Relaxed structures from a DFT study of interstitial H in amorphous Sn-Zn oxide (Sn:Zn = 2:1)

They can include metastable forms and reference structures, such as a clean host or a free molecule. Learned potentials proposed many of the starting structures, and made any amorphous part.

A periodic cell (HO95Sn38Zn19, charge +1), relaxed in HSE06:
153
Lattice="12.3773 0 0 0 12.3773 0 0 0 12.3773" pbc="T T T"
Sn 7.596 9.476 0.158
Sn 8.871 0.313 0.435
O 1.298 0.099 0.651
Sn 1.132 2.11 0.705
O 5.617 9.33 0.653
O 2.977 4.839 0.758
O 0.436 4.033 0.857
O 7.979 4.681 0.908
O 10.648 5.588 0.944
O 10.546 8.209 0.946
Zn 12.152 6.875 1.015
Sn 1.185 10.453 1.005
O 8.901 2.226 1.125
O 7.414 11.421 1.069
Sn 10.63 3.545 1.158
Sn 8.946 6.53 1.168
O 1.074 8.482 1.19
O 3.837 0.222 1.521
O 5.266 3.567 1.48
O 3.471 7.462 1.508
O 11.691 1.802 1.594
Sn 4.651 5.792 1.603
O 9.992 11.707 1.736
O 8.358 9.149 1.982
Zn 4.139 2.091 2.133
O 2.226 2.56 2.326
O 6.022 7.017 2.37
Zn 4.906 8.751 2.354
O 12.064 10.575 2.424
Zn 7.111 3.869 2.47
Sn 1.83 4.508 2.488
O 1.043 6.315 2.533
Sn 10.365 9.446 2.587
O 2.447 10.182 2.607
Sn 11.513 0.179 2.724
Sn 2.079 8.054 2.967
Sn 7.342 10.626 3.037
O 10.425 3.958 3.12
O 8.698 6.455 3.124
O 5.339 10.533 3.167
O 3.704 5.011 3.305
Sn 3.736 11.656 3.288
O 11.017 7.961 3.731
O 4.688 1.112 3.751
O 0.717 0.419 3.857
O 7.794 2.664 3.873
O 10.247 0.966 4
O 3.809 8.202 4.016
O 7.556 12.319 3.969
O 6.434 4.892 4.1
Sn 6.962 6.88 4.12
O 9.27 10.289 4.108
Zn 10.268 5.815 4.178
O 0.958 4.135 4.26
O 7.046 8.941 4.306
Sn 6.422 1.411 4.599
Sn 9.765 2.767 4.598
O 1.403 7.755 4.906
Sn 4.492 4.579 5.128
O 2.905 11.411 5.108
Zn 9.348 12.046 5.096
O 12.198 10.157 5.21
Zn 1.062 5.773 5.392
Sn 0.905 11.706 5.504
O 9.389 4.463 5.586
O 5.393 6.562 5.565
Sn 11.816 8.263 5.575
Sn 1.211 2.89 5.746
O 3.282 2.935 5.712
O 11.549 6.184 5.665
O 5.792 3.1 5.811
Zn 7.497 4.25 5.853
O 2.978 5.708 5.887
O 7.946 7.041 5.903
Sn 3.567 7.596 5.875
Sn 8.285 9.251 5.868
O 11.46 2.727 5.959
O 5.916 0.554 6.316
O 8.826 1.68 6.316
O 11.13 12.286 6.425
O 1.292 1.085 6.454
O 10.045 8.709 6.533
O 8.275 11.186 6.493
Zn 11.048 4.771 6.989
Zn 3.533 10.938 6.96
H 10.972 11.525 6.993
O 1.014 4.333 7.128
O 6.63 8.943 7.067
O 3.102 9.071 7.075
Sn 4.484 2.089 7.3
Sn 6.476 6.83 7.391
Sn 7.536 0.442 7.517
Sn 10.649 1.621 7.524
O 0.04 8.205 7.54
O 1.276 11.195 7.588
O 7.271 4.981 7.696
O 3.676 0.271 7.806
O 4.5 7.017 7.833
O 4.486 4.079 7.999
Sn 1.75 0.701 8.427
O 10.352 3.416 8.441
Zn 10.095 8.064 8.399
O 6.247 1.828 8.524
O 2.64 2.461 8.513
O 9.29 0.552 8.59
Sn 2.474 4.481 8.611
O 10.603 6.147 8.642
Sn 0.346 9.748 8.716
O 1.991 6.52 8.793
O 12.164 1.262 8.88
Zn 9.047 4.882 8.897
O 8.852 9.527 8.89
Sn 3.369 8.178 8.995
Sn 6.794 9.512 8.954
Zn 6.222 3.821 9.069
O 7.203 11.597 9.132
O 4.731 9.748 9.188
O 6.916 7.416 9.273
O 11.36 11.076 9.34
Sn 0.084 6.605 9.587
O 0.454 4.612 9.848
O 1.83 9.156 9.769
Sn 9.303 11.283 9.779
O 11.48 8.369 9.941
Zn 11.489 3.194 10.145
O 7.743 4.632 10.31
O 1.778 12.329 10.3
Zn 6.131 0.833 10.355
O 3.08 4.52 10.519
Sn 12.152 0.036 10.822
O 6.639 9.781 10.869
O 5.869 2.926 10.975
Zn 6.753 6.381 10.966
O 3.893 7.999 10.962
O 4.807 11.973 11.068
O 10.165 0.217 11.189
Sn 4.664 9.869 11.319
O 7.746 1.246 11.392
O 0.12 1.937 11.371
O 10.08 3.5 11.561
Zn 1.452 4.87 11.617
O 0.766 6.708 11.563
Zn 10.913 9.221 11.646
O 9.202 10.248 11.555
Sn 8.034 3.243 11.77
O 12.268 10.633 11.85
Sn 4.346 3.785 11.868
Sn 3.143 0.096 11.974
O 3.032 2.128 12.077
O 5.342 5.595 12.089
O 7.949 7.463 12.147
Zn 2.408 7.688 12.146
O 2.904 10.455 12.191

A periodic cell (HO95Sn38Zn19, charge +1), relaxed in r2SCAN:
153
Lattice="12.3773 0 0 0 12.3773 0 0 0 12.3773" pbc="T T T"
Sn 7.528 9.52 0.147
Sn 8.889 0.235 0.35
Sn 1.112 2.144 0.685
O 2.971 4.91 0.747
O 5.55 9.437 0.654
O 1.276 0.123 0.761
O 0.415 4.076 0.782
O 10.651 5.636 0.843
O 8.042 4.661 0.87
Zn 12.137 6.928 0.929
O 10.531 8.258 0.92
O 8.922 2.179 1.042
Sn 10.606 3.584 1.067
Sn 8.939 6.563 1.108
Sn 1.161 10.475 1.063
O 7.378 11.46 1.09
O 1.054 8.504 1.197
O 5.22 3.526 1.438
O 3.477 7.47 1.54
O 3.837 0.224 1.568
O 11.68 1.861 1.61
Sn 4.733 5.792 1.716
O 10.073 11.653 1.662
O 8.338 9.191 1.972
Zn 4.102 2.1 2.147
O 2.191 2.59 2.329
Zn 7.095 3.814 2.342
O 6.075 7.202 2.297
Zn 4.863 8.824 2.348
Sn 1.776 4.556 2.43
O 0.948 6.349 2.495
Sn 10.35 9.508 2.545
O 2.455 10.169 2.65
O 12.111 10.596 2.627
Sn 11.524 0.224 2.718
O 10.423 3.994 3.045
Sn 2.056 8.03 2.977
O 8.742 6.472 3.084
Sn 7.302 10.643 3.063
O 5.293 10.562 3.244
O 3.573 5.098 3.305
Sn 3.682 11.696 3.373
O 6.142 4.975 3.634
O 7.78 2.688 3.739
O 11.069 8.068 3.745
O 4.668 1.162 3.779
O 10.152 0.946 3.936
O 0.678 0.482 3.956
O 3.829 8.184 4.021
O 7.588 12.312 4.009
Zn 10.257 5.761 4.12
Sn 6.989 6.854 4.054
O 9.324 10.29 4.147
O 0.925 4.18 4.224
O 7.053 8.944 4.298
Sn 9.737 2.778 4.496
Sn 6.457 1.432 4.561
O 1.395 7.702 4.934
Sn 4.533 4.547 5.023
O 2.801 11.482 5.181
Zn 9.519 11.979 5.196
O 9.334 4.457 5.527
Zn 1.088 5.739 5.451
O 11.513 6.097 5.603
O 5.486 6.44 5.553
Sn 11.765 8.131 5.626
Sn 1.213 2.905 5.672
O 3.329 2.935 5.682
Sn 0.74 11.842 5.675
O 5.894 3.171 5.764
O 8.005 7.043 5.847
Sn 3.651 7.516 5.842
Sn 8.317 9.249 5.848
O 11.439 2.755 5.885
O 3.027 5.652 5.914
O 0.241 9.924 6.091
O 5.852 0.593 6.286
O 8.616 1.845 6.273
Zn 7.711 3.798 6.326
O 11.185 12.285 6.346
H 2.033 9.32 6.405
O 8.259 11.196 6.48
O 1.336 1.196 6.563
O 10.07 8.718 6.612
O 2.909 9.165 6.838
Zn 10.94 4.736 6.951
O 6.634 8.921 7.015
Zn 3.523 11.111 7.003
O 1.038 4.339 7.091
Sn 4.535 2.153 7.289
Sn 6.542 6.795 7.344
Sn 7.501 0.459 7.47
Sn 10.753 1.546 7.463
O 0.017 7.898 7.644
O 4.499 7.275 7.706
O 1.442 11.345 7.709
O 7.33 4.975 7.796
O 3.778 0.36 7.935
O 4.549 4.169 7.982
Sn 0.232 9.794 8.35
O 10.359 3.358 8.384
O 9.286 0.565 8.488
Sn 1.835 0.802 8.543
O 6.294 1.9 8.501
Zn 9.95 8.005 8.492
O 2.741 2.54 8.601
Sn 2.504 4.535 8.58
O 10.516 6.102 8.597
O 2.065 6.538 8.765
O 12.2 1.267 8.913
Sn 6.705 9.534 8.896
O 8.767 9.515 8.893
Zn 9.109 4.851 9.047
Sn 3.271 8.204 9.019
Zn 6.19 3.877 9.144
O 4.603 9.813 9.085
O 7.143 11.617 9.092
O 6.822 7.407 9.25
O 11.355 11.033 9.322
Sn 0.067 6.703 9.494
O 1.635 9.156 9.567
Sn 9.295 11.301 9.688
O 0.454 4.674 9.786
O 11.299 8.335 9.953
Zn 11.531 3.193 10.079
Zn 6.093 0.846 10.303
O 7.718 4.658 10.353
O 1.804 12.368 10.389
O 3.105 4.605 10.51
Sn 12.152 0.011 10.802
O 6.551 9.724 10.824
O 5.842 2.925 10.968
Zn 6.714 6.408 10.964
O 3.83 8.051 10.952
O 10.168 0.264 11.085
O 4.786 12.002 11.071
O 7.728 1.191 11.319
Sn 4.6 9.922 11.304
O 0.095 1.94 11.364
O 10.072 3.515 11.457
O 0.785 6.773 11.51
Zn 1.442 4.926 11.56
Zn 10.871 9.261 11.593
O 9.125 10.376 11.558
Sn 8.022 3.19 11.731
Sn 4.328 3.832 11.886
O 12.194 10.671 11.941
Sn 3.136 0.124 12.037
O 3.012 2.158 12.079
O 7.927 7.516 12.097
O 5.375 5.626 12.151
Zn 2.427 7.633 12.213
O 2.847 10.476 12.196

A periodic cell (HO95Sn38Zn19, charge +1), relaxed in HSE06:
153
Lattice="12.3773 0 0 0 12.3773 0 0 0 12.3773" pbc="T T T"
Sn 7.558 9.505 0.135
Sn 8.889 0.277 0.354
O 1.305 0.126 0.738
Sn 1.116 2.135 0.671
O 5.585 9.378 0.652
O 0.436 4.058 0.818
O 2.983 4.881 0.751
O 8.011 4.68 0.901
O 10.657 5.601 0.962
Zn 12.141 6.904 0.97
O 10.516 8.23 0.958
O 7.407 11.447 1.046
O 8.908 2.193 1.073
Sn 10.602 3.553 1.135
Sn 8.963 6.56 1.142
Sn 1.16 10.488 1.052
O 1.036 8.517 1.22
O 3.856 0.234 1.546
O 5.261 3.59 1.473
O 3.459 7.489 1.516
O 11.69 1.843 1.592
Sn 4.656 5.822 1.595
O 10.053 11.671 1.643
O 8.33 9.197 1.97
Zn 4.13 2.116 2.136
O 2.213 2.58 2.302
Zn 7.108 3.865 2.443
O 6.018 7.058 2.364
Zn 4.883 8.794 2.354
Sn 1.826 4.528 2.451
O 1.03 6.33 2.513
Sn 10.342 9.516 2.549
O 2.444 10.188 2.631
O 12.086 10.61 2.565
Sn 11.505 0.217 2.7
Sn 2.046 8.06 2.97
Sn 7.317 10.655 3.035
O 10.382 3.917 3.105
O 8.748 6.516 3.112
O 5.307 10.563 3.2
O 3.704 5.04 3.287
Sn 3.696 11.691 3.325
O 11.132 8.134 3.733
O 4.662 1.148 3.771
O 7.77 2.664 3.849
O 0.667 0.438 3.91
O 10.171 0.931 3.927
O 3.795 8.212 4.002
O 7.562 12.319 3.965
O 6.452 4.917 4.059
Zn 10.229 5.686 4.14
Sn 6.995 6.901 4.092
O 9.3 10.304 4.125
O 0.971 4.16 4.228
O 7.049 8.959 4.292
Sn 6.425 1.394 4.578
Sn 9.736 2.713 4.598
O 1.391 7.739 4.926
Sn 4.505 4.574 5.083
O 2.809 11.508 5.121
Zn 9.53 11.99 5.224
Zn 1.066 5.769 5.383
O 9.362 4.425 5.568
O 11.512 6.123 5.572
O 5.419 6.538 5.561
Sn 11.751 8.151 5.617
Sn 0.753 11.869 5.64
Sn 1.214 2.945 5.732
O 3.299 2.977 5.719
O 5.807 3.126 5.798
Zn 7.483 4.267 5.843
Sn 3.608 7.558 5.827
O 11.471 2.756 5.924
O 2.996 5.697 5.866
O 7.957 7.071 5.886
Sn 8.286 9.27 5.861
O 0.266 9.938 6.072
O 5.912 0.576 6.309
O 8.858 1.634 6.278
H 2.064 9.392 6.348
O 11.234 12.267 6.349
O 1.355 1.204 6.537
O 8.242 11.184 6.475
O 10.046 8.721 6.561
O 2.925 9.219 6.793
Zn 3.549 11.182 6.919
Zn 11.01 4.719 6.972
O 6.596 8.954 7.028
O 1.022 4.393 7.108
Sn 4.531 2.191 7.307
Sn 6.467 6.854 7.361
Sn 7.543 0.454 7.49
Sn 10.729 1.506 7.468
O 7.253 5.013 7.675
O 4.425 7.295 7.71
O 12.305 7.95 7.672
O 1.487 11.37 7.662
O 3.777 0.408 7.904
O 4.504 4.179 8.009
Sn 0.281 9.847 8.254
O 10.368 3.292 8.424
O 9.306 0.496 8.533
Sn 1.831 0.807 8.527
O 6.296 1.891 8.503
O 10.524 6.047 8.52
Zn 9.993 7.991 8.454
O 2.683 2.56 8.582
Sn 2.462 4.544 8.62
O 2.024 6.549 8.805
O 8.755 9.498 8.85
O 12.199 1.177 8.9
Zn 9.059 4.806 8.881
Sn 6.7 9.551 8.909
Sn 3.252 8.221 9.042
Zn 6.233 3.864 9.084
O 4.608 9.796 9.132
O 7.148 11.61 9.097
O 6.776 7.43 9.253
O 11.376 10.943 9.329
Sn 0.03 6.683 9.518
O 1.609 9.173 9.519
Sn 9.32 11.232 9.696
O 0.428 4.676 9.807
Zn 11.483 3.197 10.118
O 11.183 8.157 10.055
Zn 6.13 0.834 10.314
O 7.742 4.638 10.297
O 1.817 0.001 10.373
O 3.068 4.57 10.533
O 6.564 9.732 10.835
Sn 12.159 12.369 10.774
Zn 6.759 6.394 10.95
O 5.862 2.941 10.981
O 3.792 8.076 10.964
O 10.173 0.19 11.101
O 4.8 11.993 11.086
O 7.753 1.245 11.335
Sn 4.62 9.915 11.325
O 0.093 1.917 11.355
O 10.073 3.528 11.539
O 0.773 6.758 11.542
O 9.149 10.281 11.52
Zn 1.415 4.917 11.581
Zn 10.896 9.229 11.61
Sn 8.029 3.233 11.751
Sn 4.335 3.812 11.863
O 12.221 10.664 11.923
Sn 3.144 0.119 12.022
O 3.031 2.152 12.081
O 5.342 5.625 12.081
O 7.921 7.485 12.148
Zn 2.375 7.681 12.202
O 2.863 10.477 12.2

A periodic cell (HO95Sn38Zn19, charge +1), relaxed in r2SCAN:
153
Lattice="12.3773 0 0 0 12.3773 0 0 0 12.3773" pbc="T T T"
Sn 7.597 9.488 0.167
Sn 8.871 0.316 0.447
O 1.263 0.116 0.67
Sn 1.145 2.143 0.715
O 2.989 4.875 0.74
O 5.621 9.34 0.692
O 0.447 4.072 0.841
O 7.986 4.694 0.884
O 10.657 5.613 0.882
Zn 12.157 6.886 0.982
O 10.545 8.225 0.982
Sn 1.177 10.455 1.03
O 8.887 2.246 1.114
Sn 10.627 3.569 1.117
O 7.374 11.453 1.068
Sn 8.945 6.543 1.152
O 1.065 8.479 1.176
O 5.275 3.579 1.476
O 3.483 7.491 1.506
O 3.791 0.245 1.567
O 11.684 1.826 1.577
Sn 4.674 5.821 1.588
O 10.002 11.677 1.732
O 8.351 9.176 2.005
Zn 4.153 2.112 2.146
O 2.236 2.587 2.348
O 6.058 7.045 2.34
Zn 7.116 3.869 2.436
Zn 4.909 8.787 2.397
Sn 1.839 4.55 2.475
O 1.015 6.346 2.527
O 12.077 10.579 2.487
Sn 10.363 9.447 2.643
O 2.437 10.169 2.63
Sn 11.519 0.201 2.718
Sn 2.095 8.056 2.971
Sn 7.289 10.667 3.019
O 10.438 3.994 3.09
O 8.722 6.463 3.12
O 5.282 10.593 3.191
O 3.712 5.058 3.31
Sn 3.655 11.697 3.363
O 4.668 1.148 3.779
O 7.789 2.675 3.827
O 10.992 7.921 3.797
O 0.674 0.505 3.932
O 10.168 0.959 3.925
O 3.837 8.203 4.028
O 7.583 12.306 4.013
O 6.452 4.901 4.086
Sn 6.988 6.888 4.104
O 0.956 4.174 4.242
Zn 10.307 5.824 4.157
O 9.254 10.269 4.173
O 6.947 8.959 4.263
Sn 6.436 1.405 4.592
Sn 9.762 2.769 4.555
O 1.461 7.68 4.941
Sn 4.519 4.56 5.126
O 2.769 11.442 5.148
O 12.224 10.071 5.186
Zn 9.498 12.021 5.195
O 9.386 4.487 5.543
Zn 1.113 5.711 5.486
O 5.463 6.588 5.579
Sn 11.924 8.189 5.593
Sn 0.689 11.761 5.618
Sn 1.212 2.835 5.651
O 3.295 2.909 5.687
O 11.568 6.155 5.714
O 5.831 3.09 5.808
Zn 7.513 4.213 5.834
Sn 8.169 9.305 5.825
O 11.465 2.75 5.894
O 3.038 5.688 5.939
O 8.044 7.175 5.901
Sn 3.61 7.595 5.9
O 5.893 0.546 6.319
O 8.813 1.683 6.28
O 11.154 12.245 6.386
O 1.298 1.111 6.532
O 8.272 11.192 6.525
O 10.064 8.93 6.597
H 10.366 9.845 6.76
Zn 11.044 4.674 6.936
Zn 3.416 10.94 6.949
O 1.042 4.281 7.086
O 6.553 8.977 7.061
O 3.064 9.059 7.097
Sn 4.494 2.059 7.297
Sn 6.515 6.846 7.397
Sn 7.54 0.482 7.51
Sn 10.717 1.52 7.461
O 0.008 8.194 7.598
O 1.275 11.191 7.649
O 7.313 4.995 7.654
O 3.689 0.237 7.843
O 4.526 4.097 7.949
O 4.534 7.024 7.864
O 10.381 3.388 8.37
Sn 1.779 0.719 8.483
O 6.258 1.854 8.529
O 9.283 0.608 8.604
O 2.723 2.461 8.585
Sn 2.503 4.489 8.566
Zn 9.933 8.029 8.648
O 10.535 6.186 8.665
O 1.995 6.524 8.737
Sn 0.313 9.77 8.775
O 12.183 1.281 8.919
Zn 9.069 4.834 8.864
Sn 6.754 9.568 8.948
O 8.83 9.57 8.896
Zn 6.226 3.845 9.043
Sn 3.354 8.175 9.01
O 7.179 11.632 9.139
O 4.695 9.768 9.212
O 6.998 7.448 9.265
O 11.344 11.103 9.409
Sn 0.075 6.631 9.549
O 0.445 4.624 9.804
O 1.783 9.099 9.825
Sn 9.3 11.348 9.794
O 11.43 8.388 9.995
Zn 11.499 3.178 10.086
Zn 6.121 0.83 10.347
O 7.737 4.639 10.265
O 1.794 12.312 10.345
O 3.087 4.565 10.498
Sn 12.162 0.065 10.871
Zn 6.77 6.393 10.938
O 6.629 9.775 10.877
O 5.878 2.924 10.963
O 3.901 7.98 10.982
O 4.823 11.98 11.103
O 10.18 0.282 11.216
O 7.744 1.218 11.37
O 0.156 1.988 11.364
Sn 4.655 9.865 11.351
O 10.079 3.498 11.506
O 0.766 6.713 11.54
Zn 1.439 4.871 11.576
O 9.197 10.303 11.576
Sn 8.023 3.235 11.735
Zn 10.896 9.253 11.697
Sn 4.35 3.804 11.848
O 12.258 10.635 11.879
Sn 3.151 0.105 12.006
O 3.046 2.147 12.082
O 5.375 5.61 12.065
O 7.971 7.487 12.108
Zn 2.392 7.694 12.139
O 2.899 10.457 12.219

A periodic cell (HO95Sn38Zn19, charge +1), relaxed in HSE06:
153
Lattice="12.3773 0 0 0 12.3773 0 0 0 12.3773" pbc="T T T"
Sn 7.609 9.488 0.154
Sn 8.871 0.338 0.432
O 1.282 0.106 0.673
Sn 1.137 2.12 0.722
O 5.635 9.343 0.674
O 2.99 4.855 0.76
O 0.447 4.046 0.863
O 7.979 4.697 0.894
O 10.655 5.597 0.925
Zn 12.158 6.882 1.016
O 10.538 8.215 0.981
Sn 1.179 10.456 1.036
O 7.397 11.454 1.04
O 8.89 2.251 1.118
Sn 10.63 3.556 1.143
Sn 8.953 6.534 1.161
O 1.074 8.483 1.193
O 5.27 3.576 1.485
O 3.488 7.478 1.511
O 3.792 0.233 1.565
O 11.68 1.817 1.581
Sn 4.665 5.807 1.597
O 9.98 11.709 1.721
O 8.353 9.198 1.991
Zn 4.142 2.1 2.15
O 2.226 2.577 2.342
O 6.037 7.024 2.359
Zn 4.923 8.778 2.381
O 12.041 10.582 2.446
Zn 7.113 3.867 2.456
Sn 1.842 4.529 2.487
O 1.05 6.333 2.531
Sn 10.351 9.447 2.629
O 2.437 10.167 2.625
Sn 11.486 0.199 2.716
Sn 2.109 8.056 2.964
Sn 7.301 10.682 2.997
O 10.422 3.971 3.108
O 8.708 6.475 3.119
O 5.297 10.591 3.167
O 3.718 5.03 3.307
Sn 3.67 11.684 3.345
O 4.679 1.132 3.776
O 10.988 7.939 3.773
O 0.644 0.47 3.899
O 10.164 0.972 3.938
O 7.779 2.682 3.872
O 3.833 8.206 4.028
O 7.56 12.314 3.992
O 6.446 4.912 4.104
Sn 6.979 6.892 4.108
O 9.24 10.281 4.146
Zn 10.284 5.813 4.171
O 6.953 8.96 4.244
O 0.98 4.163 4.261
Sn 6.429 1.404 4.602
Sn 9.761 2.766 4.587
O 1.451 7.709 4.914
Sn 4.511 4.569 5.123
O 2.76 11.463 5.112
O 12.208 10.098 5.176
Zn 9.494 12.022 5.199
Zn 1.109 5.739 5.46
Sn 11.923 8.214 5.545
O 9.386 4.48 5.562
O 5.459 6.595 5.584
Sn 0.674 11.783 5.594
Sn 1.22 2.878 5.713
O 3.292 2.935 5.713
O 11.566 6.182 5.696
O 5.802 3.106 5.814
Zn 7.502 4.221 5.841
Sn 8.142 9.314 5.81
O 11.47 2.765 5.923
O 3.041 5.715 5.906
O 8.015 7.184 5.896
Sn 3.624 7.604 5.893
O 5.914 0.574 6.332
O 8.824 1.679 6.304
O 11.156 12.266 6.381
O 1.291 1.123 6.513
O 10.036 8.939 6.533
O 8.246 11.194 6.505
H 10.355 9.845 6.688
Zn 3.401 10.963 6.906
Zn 11.059 4.692 6.953
O 1.05 4.329 7.11
O 6.562 8.975 7.071
O 3.09 9.064 7.083
Sn 4.487 2.083 7.306
Sn 6.504 6.853 7.399
Sn 7.545 0.474 7.523
Sn 10.713 1.52 7.47
O 12.319 8.254 7.549
O 1.276 11.207 7.619
O 7.3 5.011 7.663
O 3.675 0.269 7.815
O 4.523 7.03 7.853
O 4.503 4.085 7.998
O 10.381 3.371 8.392
Sn 1.77 0.718 8.468
O 6.252 1.843 8.536
O 9.296 0.569 8.593
O 2.676 2.47 8.559
Sn 2.492 4.487 8.609
Zn 10.049 8.047 8.55
O 10.585 6.164 8.658
Sn 0.338 9.775 8.735
O 1.98 6.528 8.773
O 12.18 1.256 8.915
Zn 9.078 4.833 8.873
O 8.854 9.543 8.872
Sn 3.37 8.19 9.003
Sn 6.779 9.549 8.955
Zn 6.228 3.836 9.06
O 7.208 11.61 9.136
O 4.722 9.756 9.218
O 6.959 7.444 9.268
O 11.364 11.07 9.411
Sn 0.085 6.599 9.604
O 0.453 4.608 9.839
O 1.808 9.133 9.775
Sn 9.317 11.308 9.776
O 11.482 8.361 9.983
Zn 11.495 3.161 10.108
O 7.748 4.635 10.28
O 1.791 12.327 10.334
Zn 6.127 0.841 10.366
O 3.085 4.539 10.523
Sn 12.162 0.043 10.858
O 6.637 9.776 10.875
O 5.878 2.938 10.984
Zn 6.769 6.391 10.959
O 3.889 8.003 10.973
O 4.814 11.981 11.103
O 10.171 0.234 11.204
Sn 4.664 9.872 11.343
O 7.754 1.258 11.377
O 0.138 1.95 11.382
O 10.083 3.504 11.542
O 9.206 10.249 11.537
Zn 1.448 4.857 11.613
O 0.773 6.699 11.57
Zn 10.917 9.24 11.682
Sn 8.034 3.254 11.754
Sn 4.35 3.794 11.87
O 12.271 10.638 11.883
Sn 3.145 0.098 12.006
O 3.041 2.135 12.096
O 5.356 5.602 12.082
O 7.963 7.476 12.142
Zn 2.402 7.697 12.15
O 2.904 10.457 12.216

A periodic cell (HO95Sn38Zn19, charge -1), relaxed in r2SCAN:
153
Lattice="12.3773 0 0 0 12.3773 0 0 0 12.3773" pbc="T T T"
Sn 7.555 9.543 0.167
Sn 8.929 0.231 0.329
Sn 1.148 2.181 0.633
O 1.341 0.167 0.729
O 0.438 4.108 0.748
O 2.998 4.955 0.713
O 5.566 9.44 0.65
O 8.106 4.693 0.874
O 10.683 5.68 0.906
Zn 12.166 6.98 0.93
O 8.947 2.188 1.014
O 10.567 8.312 0.965
Sn 1.239 10.518 1.034
Sn 10.604 3.629 1.086
O 7.405 11.476 1.095
Sn 8.983 6.63 1.165
O 1.081 8.555 1.22
O 5.232 3.553 1.392
O 3.886 0.247 1.55
O 11.698 1.902 1.542
O 3.485 7.481 1.58
Sn 4.758 5.801 1.738
O 10.093 11.731 1.71
O 8.385 9.213 1.978
Zn 4.147 2.124 2.134
O 2.24 2.639 2.264
Zn 7.086 3.846 2.296
O 6.084 7.247 2.291
Sn 1.777 4.597 2.388
Zn 4.841 8.843 2.353
O 0.962 6.392 2.495
Sn 10.416 9.623 2.546
O 12.175 10.785 2.508
O 2.517 10.216 2.639
Sn 11.595 0.368 2.775
Sn 2.041 8.072 3.024
O 10.412 3.977 3.067
O 8.748 6.521 3.14
Sn 7.348 10.646 3.075
O 5.345 10.555 3.219
O 3.546 5.115 3.307
Sn 3.78 11.737 3.378
O 7.778 2.701 3.638
O 6.092 5 3.562
O 4.783 1.193 3.722
O 11.268 8.264 3.732
O 10.118 0.949 3.927
O 7.607 12.301 4.034
O 0.651 1.009 4.082
O 0.89 4.184 4.146
Sn 6.927 6.847 4.067
O 3.795 8.207 4.075
Zn 10.169 5.695 4.203
O 9.331 10.289 4.156
O 7.064 8.936 4.301
H 0.525 10.822 4.276
Sn 9.671 2.768 4.506
Sn 6.539 1.466 4.601
O 1.384 7.706 4.997
Sn 4.441 4.557 5.054
O 2.933 11.613 5.175
Zn 9.518 11.957 5.207
Sn 1.108 2.689 5.4
Zn 1.05 5.655 5.44
O 9.26 4.434 5.533
O 5.385 6.432 5.53
O 3.253 2.881 5.608
O 11.492 6.09 5.573
O 5.841 3.197 5.703
Sn 11.756 8.121 5.678
Sn 0.737 11.773 5.652
O 11.342 2.756 5.875
O 7.896 6.964 5.855
Sn 3.518 7.563 5.921
Sn 8.279 9.213 5.87
O 2.95 5.654 5.965
O 8.319 1.827 6.119
O 5.799 0.576 6.263
Zn 7.626 3.833 6.308
O 11.151 12.317 6.312
O 12.246 9.927 6.368
O 8.232 11.161 6.481
O 1.223 1.159 6.613
O 9.949 8.491 6.584
O 0.962 4.187 6.988
Zn 11.136 4.673 7.022
O 6.599 8.902 7.034
Zn 3.488 10.982 6.962
O 2.984 9.09 7.075
Sn 4.486 2.088 7.217
Sn 6.469 6.762 7.357
Sn 7.457 0.432 7.451
Sn 10.868 1.507 7.498
O 1.483 11.303 7.677
O 7.268 4.938 7.823
O 4.504 7.097 7.795
O 12.272 7.814 7.769
O 3.776 0.291 7.892
O 4.512 4.11 7.872
Sn 0.305 9.758 8.316
O 9.292 0.558 8.403
O 10.39 3.267 8.42
Sn 1.875 0.751 8.517
O 6.259 1.866 8.483
Sn 2.464 4.498 8.476
O 10.529 5.981 8.548
Zn 9.987 7.928 8.503
O 2.751 2.503 8.605
O 2.049 6.498 8.736
O 12.239 1.152 8.943
Sn 6.757 9.503 8.915
O 8.814 9.515 8.879
Zn 9.09 4.826 8.993
Sn 3.271 8.204 8.986
Zn 6.14 3.831 9.108
O 7.173 11.608 9.097
O 6.907 7.391 9.249
O 4.669 9.78 9.158
O 11.385 10.931 9.373
Sn 0.079 6.695 9.546
O 1.56 9.038 9.644
Sn 9.336 11.306 9.654
O 0.465 4.653 9.776
Zn 11.527 3.207 10.115
O 11.113 8.087 10.143
Zn 6.123 0.849 10.285
O 7.744 4.651 10.347
O 3.141 4.597 10.431
O 1.853 12.344 10.381
O 6.611 9.718 10.839
Sn 12.192 12.368 10.787
O 5.855 2.944 10.938
O 3.822 8.046 10.947
O 10.201 0.29 11.043
Zn 6.782 6.407 10.97
O 4.842 12.003 11.068
O 7.754 1.209 11.305
O 0.133 1.94 11.325
Sn 4.639 9.902 11.289
O 10.105 3.561 11.478
Zn 1.503 4.923 11.511
O 0.836 6.753 11.549
Zn 10.89 9.284 11.597
O 9.148 10.433 11.573
Sn 8.058 3.205 11.725
Sn 4.35 3.877 11.848
O 12.23 10.68 11.944
Sn 3.194 0.151 12.016
O 3.051 2.184 12.034
O 7.961 7.535 12.131
O 5.411 5.657 12.154
Zn 2.467 7.621 12.242
O 2.898 10.499 12.176
